{"formula": "In6SbO12", "sg": "R-3", "xc": "DFT (r2SCAN)", "plasma energy ħω_p [eV]": 0.54, "Fermi-surface rms average of v_F [×10⁵ m/s]": 0.63, "interconnect figure of merit ρλ [×10⁻¹⁶ Ω m²]": 118, "ħω_p,min [eV]": 0.51, "ħω_p (max) [eV]": 0.60, "resistivity–mean free path product along the best axis [×10⁻¹⁶ Ω m²]": 101}
{"formula": "InPd9Mn2", "sg": "P4/mmm", "xc": "DFT (r2SCAN)", "plasma energy ħω_p [eV]": 4.28, "Fermi-surface rms average of v_F [×10⁵ m/s]": 3.74, "interconnect figure of merit ρλ [×10⁻¹⁶ Ω m²]": 12.5, "ħω_p,min [eV]": 3.63, "ħω_p (max) [eV]": 4.57, "resistivity–mean free path product along the best axis [×10⁻¹⁶ Ω m²]": 10.8}
{"formula": "La2C2Bi", "sg": "C2/c", "xc": "DFT (r2SCAN)", "plasma energy ħω_p [eV]": 2.39, "Fermi-surface rms average of v_F [×10⁵ m/s]": 3.42, "interconnect figure of merit ρλ [×10⁻¹⁶ Ω m²]": 31.2, "ħω_p,min [eV]": 1.97, "ħω_p (max) [eV]": 2.62, "resistivity–mean free path product along the best axis [×10⁻¹⁶ Ω m²]": 24.8}
{"formula": "Ca2CoB10", "sg": "Pbam", "xc": "DFT (r2SCAN)", "plasma energy ħω_p [eV]": 0.70, "Fermi-surface rms average of v_F [×10⁵ m/s]": 2.05, "interconnect figure of merit ρλ [×10⁻¹⁶ Ω m²]": 289, "ħω_p,min [eV]": 0.57, "ħω_p (max) [eV]": 0.86, "resistivity–mean free path product along the best axis [×10⁻¹⁶ Ω m²]": 202}
{"formula": "Nb13Ta3", "sg": "Amm2", "xc": "DFT (r2SCAN)", "plasma energy ħω_p [eV]": 7.87, "Fermi-surface rms average of v_F [×10⁵ m/s]": 5.59, "interconnect figure of merit ρλ [×10⁻¹⁶ Ω m²]": 4.75, "ħω_p,min [eV]": 7.86, "ħω_p (max) [eV]": 7.88, "resistivity–mean free path product along the best axis [×10⁻¹⁶ Ω m²]": 4.74}
{"formula": "Al5Mg", "sg": "P-6m2", "xc": "DFT (r2SCAN)", "plasma energy ħω_p [eV]": 9.41, "Fermi-surface rms average of v_F [×10⁵ m/s]": 12.5, "interconnect figure of merit ρλ [×10⁻¹⁶ Ω m²]": 7.34, "ħω_p,min [eV]": 9.06, "ħω_p (max) [eV]": 9.58, "resistivity–mean free path product along the best axis [×10⁻¹⁶ Ω m²]": 6.93}
{"formula": "Zn3Co", "sg": "I4/mmm", "xc": "DFT (r2SCAN)", "plasma energy ħω_p [eV]": 1.73, "Fermi-surface rms average of v_F [×10⁵ m/s]": 3.38, "interconnect figure of merit ρλ [×10⁻¹⁶ Ω m²]": 61.1, "ħω_p,min [eV]": 1.62, "ħω_p (max) [eV]": 1.94, "resistivity–mean free path product along the best axis [×10⁻¹⁶ Ω m²]": 50.6}
{"formula": "Mg6PtBi2", "sg": "P-62m", "xc": "DFT (r2SCAN)", "plasma energy ħω_p [eV]": 4.19, "Fermi-surface rms average of v_F [×10⁵ m/s]": 5.93, "interconnect figure of merit ρλ [×10⁻¹⁶ Ω m²]": 17.8, "ħω_p,min [eV]": 3.72, "ħω_p (max) [eV]": 5.00, "resistivity–mean free path product along the best axis [×10⁻¹⁶ Ω m²]": 13.3}
{"formula": "Ni2SmSi2", "sg": "I4/mmm", "xc": "DFT (r2SCAN)", "plasma energy ħω_p [eV]": 4.99, "Fermi-surface rms average of v_F [×10⁵ m/s]": 4.83, "interconnect figure of merit ρλ [×10⁻¹⁶ Ω m²]": 10.6, "ħω_p,min [eV]": 4.54, "ħω_p (max) [eV]": 5.77, "resistivity–mean free path product along the best axis [×10⁻¹⁶ Ω m²]": 8.79}
{"formula": "AlHf2C", "sg": "R-3m", "xc": "DFT (r2SCAN)", "plasma energy ħω_p [eV]": 4.30, "Fermi-surface rms average of v_F [×10⁵ m/s]": 6.97, "interconnect figure of merit ρλ [×10⁻¹⁶ Ω m²]": 18.7, "ħω_p,min [eV]": 2.34, "ħω_p (max) [eV]": 5.00, "resistivity–mean free path product along the best axis [×10⁻¹⁶ Ω m²]": 13.9}
{"formula": "GaAgHf", "sg": "P-6m2", "xc": "DFT (r2SCAN)", "plasma energy ħω_p [eV]": 4.46, "Fermi-surface rms average of v_F [×10⁵ m/s]": 5.32, "interconnect figure of merit ρλ [×10⁻¹⁶ Ω m²]": 13.9, "ħω_p,min [eV]": 3.74, "ħω_p (max) [eV]": 5.64, "resistivity–mean free path product along the best axis [×10⁻¹⁶ Ω m²]": 9.22}
{"formula": "LaFe6Al6", "sg": "Immm", "xc": "DFT (r2SCAN)", "plasma energy ħω_p [eV]": 3.05, "Fermi-surface rms average of v_F [×10⁵ m/s]": 3.36, "interconnect figure of merit ρλ [×10⁻¹⁶ Ω m²]": 20.7, "ħω_p,min [eV]": 2.48, "ħω_p (max) [eV]": 3.93, "resistivity–mean free path product along the best axis [×10⁻¹⁶ Ω m²]": 14.0}
{"formula": "Y6GeBi2Te3", "sg": "C2/m", "xc": "r2SCAN+rVV10", "plasma energy ħω_p [eV]": 3.47, "Fermi-surface rms average of v_F [×10⁵ m/s]": 6.44, "interconnect figure of merit ρλ [×10⁻¹⁶ Ω m²]": 27.1, "ħω_p,min [eV]": 3.32, "ħω_p (max) [eV]": 3.69, "resistivity–mean free path product along the best axis [×10⁻¹⁶ Ω m²]": 24.9}
{"formula": "ZnZrSc4", "sg": "P4/mmm", "xc": "DFT (r2SCAN)", "plasma energy ħω_p [eV]": 2.70, "Fermi-surface rms average of v_F [×10⁵ m/s]": 2.45, "interconnect figure of merit ρλ [×10⁻¹⁶ Ω m²]": 18.4, "ħω_p,min [eV]": 2.34, "ħω_p (max) [eV]": 2.87, "resistivity–mean free path product along the best axis [×10⁻¹⁶ Ω m²]": 17.2}
{"formula": "AgSn", "sg": "P63/mmc", "xc": "DFT (r2SCAN)", "plasma energy ħω_p [eV]": 7.72, "Fermi-surface rms average of v_F [×10⁵ m/s]": 12.2, "interconnect figure of merit ρλ [×10⁻¹⁶ Ω m²]": 10.2, "ħω_p,min [eV]": 7.00, "ħω_p (max) [eV]": 8.05, "resistivity–mean free path product along the best axis [×10⁻¹⁶ Ω m²]": 9.49}
{"formula": "CoAl6Si2", "sg": "P-62m", "xc": "DFT (r2SCAN)", "plasma energy ħω_p [eV]": 5.11, "Fermi-surface rms average of v_F [×10⁵ m/s]": 9.34, "interconnect figure of merit ρλ [×10⁻¹⁶ Ω m²]": 18.2, "ħω_p,min [eV]": 3.94, "ħω_p (max) [eV]": 6.88, "resistivity–mean free path product along the best axis [×10⁻¹⁶ Ω m²]": 10.5}
{"formula": "Pt3LaBa4O12", "sg": "C2/m", "xc": "DFT (r2SCAN)", "plasma energy ħω_p [eV]": 0.75, "Fermi-surface rms average of v_F [×10⁵ m/s]": 0.96, "interconnect figure of merit ρλ [×10⁻¹⁶ Ω m²]": 93.4, "ħω_p,min [eV]": 0.49, "ħω_p (max) [eV]": 1.04, "resistivity–mean free path product along the best axis [×10⁻¹⁶ Ω m²]": 51.6}
{"formula": "Ru5Al4Si", "sg": "P4/mmm", "xc": "DFT (r2SCAN)", "plasma energy ħω_p [eV]": 6.91, "Fermi-surface rms average of v_F [×10⁵ m/s]": 6.00, "interconnect figure of merit ρλ [×10⁻¹⁶ Ω m²]": 7.19, "ħω_p,min [eV]": 6.04, "ħω_p (max) [eV]": 7.31, "resistivity–mean free path product along the best axis [×10⁻¹⁶ Ω m²]": 6.48}
{"formula": "Zr3CP", "sg": "Cmcm", "xc": "DFT (r2SCAN)", "plasma energy ħω_p [eV]": 3.17, "Fermi-surface rms average of v_F [×10⁵ m/s]": 4.13, "interconnect figure of merit ρλ [×10⁻¹⁶ Ω m²]": 20.7, "ħω_p,min [eV]": 2.66, "ħω_p (max) [eV]": 3.99, "resistivity–mean free path product along the best axis [×10⁻¹⁶ Ω m²]": 14.0}
{"formula": "VIrSe4", "sg": "Cm", "xc": "r2SCAN+rVV10", "plasma energy ħω_p [eV]": 0.31, "Fermi-surface rms average of v_F [×10⁵ m/s]": 1.38, "interconnect figure of merit ρλ [×10⁻¹⁶ Ω m²]": 753, "ħω_p,min [eV]": 0.23, "ħω_p (max) [eV]": 0.36, "resistivity–mean free path product along the best axis [×10⁻¹⁶ Ω m²]": 618}
{"formula": "FeRhPtCu", "sg": "F-43m", "xc": "DFT (r2SCAN)", "plasma energy ħω_p [eV]": 5.09, "Fermi-surface rms average of v_F [×10⁵ m/s]": 7.07, "interconnect figure of merit ρλ [×10⁻¹⁶ Ω m²]": 15.0, "current spin polarization [%]": 59}
{"formula": "Au4LaAs", "sg": "F-43m", "xc": "DFT (r2SCAN)", "plasma energy ħω_p [eV]": 0.44, "Fermi-surface rms average of v_F [×10⁵ m/s]": 2.22, "interconnect figure of merit ρλ [×10⁻¹⁶ Ω m²]": 587}
{"formula": "V5TcSi2", "sg": "P-4m2", "xc": "DFT (r2SCAN)", "plasma energy ħω_p [eV]": 1.71, "Fermi-surface rms average of v_F [×10⁵ m/s]": 1.88, "interconnect figure of merit ρλ [×10⁻¹⁶ Ω m²]": 36.0, "ħω_p,min [eV]": 1.69, "ħω_p (max) [eV]": 1.76, "resistivity–mean free path product along the best axis [×10⁻¹⁶ Ω m²]": 33.7}
{"formula": "Pd2CaGe", "sg": "Pnma", "xc": "DFT (r2SCAN)", "plasma energy ħω_p [eV]": 3.70, "Fermi-surface rms average of v_F [×10⁵ m/s]": 5.13, "interconnect figure of merit ρλ [×10⁻¹⁶ Ω m²]": 19.1, "ħω_p,min [eV]": 3.32, "ħω_p (max) [eV]": 4.32, "resistivity–mean free path product along the best axis [×10⁻¹⁶ Ω m²]": 14.7}